* TS1 for Ge–O bond cleavage in GeCl3-OGeH3 (GeO2 cluster model) by aqueous OH⁻, 3 further explicit waters, etchant at 1 mol/L, associative path; at this point: Ge-O forms and H transfer: ωB97M-V/SMD//B3LYP-D4 Wiberg bond index of the Ge–O bond to the leaving group 0.84, IAO atomic charge at the Ge centre 1.25 e, q_IAO(leaving O) -0.90 e, bond order (Wiberg) of the nascent Ge–O bond 0.04
* third intermediate in the aqueous cleavage of the Ge-O bond of Ge(OH)2F-OSiH3 (a cluster model of SiGe's oxide) by F⁻, 3 further explicit waters, etchant at 1 mol/L, associative path; at this point: adduct: ωB97M-V/SMD//B3LYP-D4 Wiberg bond index of the Ge–O bond to the leaving group 0.28, IAO atomic charge at the Ge centre 1.75 e, q_IAO(leaving O) -0.85 e
* the fourth intermediate in the aqueous cleavage of the Ge-O bond of GeF3-OGe(OH)3 (a cluster model of GeO2) by HCl, 3 further explicit waters, etchant at 1 mol/L, its parts already together, associative path; at this point: adduct: ωB97M-V/SMD//B3LYP-D4 Wiberg bond index of the Ge–O bond to the leaving group 0.35, IAO atomic charge at the Ge centre 1.68 e, q_IAO(leaving O) -0.78 e, new-bond Ge–Cl Wiberg index 0.72
* INT2 for Ge–O bond cleavage in GeCl2(OH)-OGeH3 (GeO2 cluster model) by aqueous HF2⁻, 3 further explicit waters, etchant at 1 mol/L, associative path; at this point: adduct: ωB97M-V/SMD//B3LYP-D4 Wiberg bond index of the Ge–O bond to the leaving group 0.45, IAO atomic charge at the Ge centre 1.50 e, q_IAO(leaving O) -0.78 e
* second transition state in the aqueous cleavage of the Ge-O bond of Ge(OH)2F-OSiH3 (a cluster model of SiGe's oxide) by HF with H3O⁺, 3 further explicit waters, etchant at 1 mol/L, its parts already together, associative path; at this point: H transfer: ωB97M-V/SMD//B3LYP-D4 Wiberg bond index of the Ge–O bond to the leaving group 0.69, IAO atomic charge at the Ge centre 1.84 e, q_IAO(leaving O) -0.96 e
* second intermediate in the aqueous cleavage of the Ge-O bond of Ge(OH)3-OSiH3 (a cluster model of SiGe's oxide) by acid hydrolysis with H3O⁺, 3 further explicit waters, etchant at 1 mol/L, associative path; at this point: adduct: ωB97M-V/SMD//B3LYP-D4 Wiberg bond index of the Ge–O bond to the leaving group 0.41, IAO atomic charge at the Ge centre 1.75 e, q_IAO(leaving O) -0.83 e
* fourth intermediate in the aqueous cleavage of the Ge-O bond of Ge(OH)3-OSiH3 (a cluster model of SiGe's oxide) by two HF, 3 further explicit waters, etchant at 1 mol/L, its parts already together, associative path; at this point: adduct: ωB97M-V/SMD//B3LYP-D4 Wiberg bond index of the Ge–O bond to the leaving group 0.38, IAO atomic charge at the Ge centre 1.77 e, q_IAO(leaving O) -0.83 e
* the third transition state in the aqueous cleavage of the Ge-O bond of GeCl3-OGeH3 (a cluster model of GeO2) by H3PO4, 3 further explicit waters, etchant at 1 mol/L, associative path; at this point: Ge-O breaks: ωB97M-V/SMD//B3LYP-D4 Wiberg bond index of the Ge–O bond to the leaving group 0.11, IAO atomic charge at the Ge centre 1.25 e, q_IAO(leaving O) -0.81 e
* the third transition state in the aqueous cleavage of the Ge-O bond of Ge(OH)F2-OGe(OH)3 (a cluster model of GeO2) by HCl, 3 further explicit waters, etchant at 1 mol/L, its parts already together, associative path; at this point: 2 H transfers: ωB97M-V/SMD//B3LYP-D4 Wiberg bond index of the Ge–O bond to the leaving group 0.47, IAO atomic charge at the Ge centre 1.64 e, q_IAO(leaving O) -0.86 e
* fourth transition state in the aqueous cleavage of the Ge-O bond of Ge(OH)F2-OGe(OH)3 (a cluster model of GeO2) by HF, 3 further explicit waters, etchant at 1 mol/L, associative path; at this point: H transfer: ωB97M-V/SMD//B3LYP-D4 Wiberg bond index of the Ge–O bond to the leaving group 0.32, IAO atomic charge at the Ge centre 1.82 e, q_IAO(leaving O) -0.77 e
* first intermediate in the cleavage of the Ge–O bond of the GeO2 cluster model GeCl3-OGeH3 by HF in aqueous solution, 3 further explicit waters, etchant at 1 mol/L, associative path; at this point: adduct: ωB97M-V/SMD//B3LYP-D4 Wiberg bond index of the Ge–O bond to the leaving group 0.72, IAO atomic charge at the Ge centre 1.31 e, q_IAO(leaving O) -0.89 e, new-bond Ge–F Wiberg index 0.46
* second transition state in the aqueous cleavage of the Ge-O bond of Ge(OH)3-OSiH3 (a cluster model of SiGe's oxide) by OH⁻, 3 further explicit waters, etchant at 1 mol/L, associative path; at this point: Ge-O breaks: ωB97M-V/SMD//B3LYP-D4 Wiberg bond index of the Ge–O bond to the leaving group 0.16, IAO atomic charge at the Ge centre 1.74 e, q_IAO(leaving O) -1.04 e